Simulation summary

- orthorhombic NdCoAl$_{4}$ (space group Pmma, #51): r2SCAN, with independent particles optical constant k of the film at 193 nm 2.39, 193 nm refractive index (RI) of the film 1.11, thickness for OD 3 at 193 nm 47 nm
- TiP-type HfAs (space group P6$_{3}$/mmc, #194): r2SCAN, with independent particles optical constant k of the film at 193 nm 2.30, 193 nm refractive index (RI) of the film 2.07, thickness for OD 3 at 193 nm 46 nm
- Tb (space group Im-3m): r2SCAN, with independent particles optical constant k of the film at 193 nm 1.52, 193 nm refractive index (RI) of the film 1.12, thickness for OD 3 at 193 nm 74 nm
- monoclinic CuMn$_{2}$O$_{5}$ (space group C2/c, #15): r2SCAN+U with the gap of HSE06, with independent particles optical constant k of the film at 193 nm 1.78, 193 nm refractive index (RI) of the film 1.65
- chalcopyrite zinc tin arsenide (space group I-42d, #122): r2SCAN+rVV10 with the gap of HSE06, with independent particles optical constant k of the film at 193 nm 2.56, 193 nm refractive index (RI) of the film 1.42, thickness for OD 3 at 193 nm 42 nm
- PrRhIn (space group P-62m): r2SCAN, with independent particles optical constant k of the film at 193 nm 1.90, 193 nm refractive index (RI) of the film 1.39, thickness for OD 3 at 193 nm 58 nm
- Gd5S7 (space group C2/m): r2SCAN+rVV10, with independent particles optical constant k of the film at 193 nm 1.76, 193 nm refractive index (RI) of the film 2.31
- rhombohedral Ca$_{3}$FeRhO$_{6}$ (space group R-3c, #167): r2SCAN with the gap of HSE06, with independent particles optical constant k of the film at 193 nm 0.80, 193 nm refractive index (RI) of the film 2.90
- monoclinic Ba$_{2}$P$_{7}$Cl (space group P2$_{1}$/m, #11): r2SCAN with the gap of HSE06, with independent particles optical constant k of the film at 193 nm 2.24, 193 nm refractive index (RI) of the film 2.46
- PbSb2O6-type CaSb2O6 (space group P-31m): r2SCAN+rVV10 with the gap of HSE06, with independent particles optical constant k of the film at 193 nm 0.30, 193 nm refractive index (RI) of the film 2.18
- tetragonal Tm$_{2}$In$_{3}$ (space group P4/m, #83): r2SCAN, with independent particles optical constant k of the film at 193 nm 2.16, 193 nm refractive index (RI) of the film 0.90
- orthorhombic Cd$_{11}$In (space group Amm2, #38): r2SCAN, with independent particles optical constant k of the film at 193 nm 1.38, 193 nm refractive index (RI) of the film 0.14
- NaCl-type yttrium arsenide: r2SCAN, with independent particles optical constant k of the film at 193 nm 2.06, 193 nm refractive index (RI) of the film 1.74
- cubic Laves phase LaMg$_{2}$: r2SCAN, with independent particles optical constant k of the film at 193 nm 1.69, 193 nm refractive index (RI) of the film 0.32, thickness for OD 3 at 193 nm 72 nm
- orthorhombic Mg$_{3}$Zr$_{2}$O$_{7}$ (space group Cmcm, #63): r2SCAN with the gap of HSE06, with independent particles optical constant k of the film at 193 nm 0.43, 193 nm refractive index (RI) of the film 2.65
- rhombohedral Bi2Te3 (space group R-3m): r2SCAN+rVV10 with the gap of HSE06, with independent particles optical constant k of the film at 193 nm 0.99, 193 nm refractive index (RI) of the film 1.16
- GdIrSi3 (space group I4mm): r2SCAN, with independent particles optical constant k of the film at 193 nm 2.29, 193 nm refractive index (RI) of the film 1.85, thickness for OD 3 at 193 nm 46 nm
- MgZr2N3 (space group Pnma): r2SCAN, with independent particles optical constant k of the film at 193 nm 1.48, 193 nm refractive index (RI) of the film 2.42, thickness for OD 3 at 193 nm 70 nm
- orthorhombic Y$_{3}$HfN$_{4}$ (space group Cmmm, #65): r2SCAN, with independent particles optical constant k of the film at 193 nm 1.13, 193 nm refractive index (RI) of the film 2.46, thickness for OD 3 at 193 nm 92 nm
- orthorhombic Fe$_{2}$CoAl (space group Immm, #71): r2SCAN, with independent particles optical constant k of the film at 193 nm 1.67, 193 nm refractive index (RI) of the film 1.95, thickness for OD 3 at 193 nm 64 nm
- tetragonal Rh$_{2}$ZnH$_{2}$ (space group I4/mmm, #139): r2SCAN, with independent particles optical constant k of the film at 193 nm 1.28, 193 nm refractive index (RI) of the film 2.38, thickness for OD 3 at 193 nm 81 nm
- LaCu2Sb2 (space group P4/nmm): r2SCAN, with independent particles optical constant k of the film at 193 nm 2.27, 193 nm refractive index (RI) of the film 1.39, thickness for OD 3 at 193 nm 48 nm
- tetragonal Ca$_{2}$FeAlPO$_{3}$ (space group P4/nmm, #129): r2SCAN, with independent particles optical constant k of the film at 193 nm 0.80, 193 nm refractive index (RI) of the film 2.05, thickness for OD 3 at 193 nm 131 nm
- monoclinic Sr$_{3}$MoN$_{4}$ (space group C2/c, #15): r2SCAN with the gap of HSE06, with independent particles optical constant k of the film at 193 nm 1.26, 193 nm refractive index (RI) of the film 2.25